Compound, Space group, System, Functional, Result, measured
K4Ba8SbAs3O4, P1, (001) slab, r2SCAN+rVV10, semi-local DFT electron affinity (EA) 0.52 eV; semilocal ionisation potential IP = E_vac − E_V 2.06 eV, -
Bi2MgO6, P321, -, HSE, calculated minimum vertical gap between the valence and conduction bands 1.76 eV, Bi2MgO6 (P42/mnm): optical gap 1.61 eV (diffuse reflectance)
Fe2Pt, P4/mmm, interstitial H, r²SCAN, E_b of one added H atom 0.15 eV; relaxation volume Ω_rel of an interstitial hydrogen atom 3.6 Å3; ΔM_tot of the cell on adding one H atom 0.86 μB; drop in the cell's total magnetization with one H atom added -0.86 μB, -
LaSiC6, P6/mmm, -, r2SCAN+D4, volume per atom 12.2 Å³ per atom, -